Calculated properties

| Formula | Space group | System | Method | Remark | Result |
|---|---|---|---|---|---|
| Cd4SSe3 | R3m | +2% biaxial strain in the (0001) plane, other dimensions held | HISS | - | computed E_g^dir 1.888 eV; strain energy 8.627 meV per atom; mean in-plane normal stress in the tension-positive convention 2.404 GPa |
| tetragonal LiRbK₂OI₂ | I4mm, no. 107 | - | GGA-PBEsol | without LO-TO splitting | top zone-centre optical mode 656 cm⁻¹ |
| monoclinic Ag₆Zn | C2/m, no. 12 | - | HSE06 hybrid DFT | - | computed E_gap 0.00 eV |
| CsRb2PF6 | R3 | - | r2SCAN meta-GGA | doubtful: two programs disagree under PBEsol | CBM effective mass 1.66 m0 |
| In4N2PAs | I-4 | - | HSE06 hybrid DFT | - | computed E_gap 0.38 eV |
| orthorhombic Sc₂TiO | Cmmm, no. 65 | - | r2SCAN meta-GGA | - | D(E) averaged from about 0.2 eV below to about 0.2 eV above E_F 0.712 states/eV per atom; average Fermi velocity 2.916 10⁵ m/s; unscreened plasma energy averaged over polarisation directions 3.379 eV; direction-averaged ρλ 14.81 10⁻¹⁶ Ω m² |
| monoclinic scandium orthotantalate | C2/c, no. 15 | - | evGW0@r2SCAN | - | computed E_g^dir 6.094 eV |
| hexagonal ZrPtAl | P6₃/mmc, no. 194 | - | WC | - | computed E_gap 0.00 eV |
| trigonal BaSrPd₂Ga₂ | P3̄m1, no. 164 | - | DFT-LDA | doubtful: it relaxed to a cell whose proportions differ from the given one's by over 8% | ΔE_f -0.67 eV/atom |
| trigonal KNaAsH | P3m1, no. 156 | - | vdW-DF2 | - | ΔE_f -0.42 eV/atom |
| cubic Cs₃LiBr₄ | Pm3̄m, no. 221 | - | DFT-LDA | - | CBM effective mass 0.43 m0 |
| tetragonal Nb₇Ir | I4/mmm, no. 139 | - | GGA-PBEsol | - | C33 337.6 GPa; C44 70.56 GPa; ν (Hill average) 0.332; polycrystalline longitudinal elastic wave velocity v_l 5.533 km/s; transverse acoustic velocity v_T in polycrystalline form 2.775 km/s; θ_D from elastic constants 360.8 K |